α-quartz GeO2 (space group P3121), Y on Ge's site, charge +1, spin 1, about C1 symmetry, nucleus: O with 1 Ge at 1.70 Å and 1 Y at 2.01 Å, 3.03 Å from the atom with the most spin by PBEsol on HSE06 geometries (remark: a lower, rearranged state exists; the ground state is unsure) -> ¹⁷O Fermi contact term -2.01 MHz, A_dip(¹⁷O) (A∥ = A_iso + 2A_dip) -5.85 MHz, ¹⁷O quadrupole coupling constant -4.67 MHz, N↑ − N↓ in the atom's Voronoi cell 0.077 electrons
the gas-phase protolysis Sn(CH3)2I2 + HI → Sn(CH3)I3 + CH4 by r2SCAN-D4//ωB97X-D3(BJ) -> ΔH_rxn at 298 K -118.1 kJ/mol
gas-phase dissociation TiF3(NMe2)⁺ → TiF3 + NMe2⁺ (rearranged) by ωB97M-V//ωB97X-D3(BJ) (remark: not checked against measurements; unsure, as CCSD(T) disagrees) -> energy of dissociation at 0 K -0.02 eV
N replacing O near the interface of SiO₂ on the polar Al₀.₂₅Ga₀.₇₅N surfaces, interface 2, Al₀.₂₅Ga₀.₇₅N (0001̄) (N face)/amorphous SiO₂, d = 2.5 Å into the SiO₂, site bonded to 2 Si atoms by HSE (remark: one site in one model; includes a wider rearrangement of the stack; not converged with the cell's size; this method missed its lab check; includes rebonding) -> ε_vert(+3→+2) − E_VBM(Al₀.₂₅Ga₀.₇₅N) 2.57 eV, relaxation energy after the vertical transition from charge +3 to +2 2.12 eV, configuration coordinate displacement ΔQ for the +3/+2 transition 15.6 amu^½ Å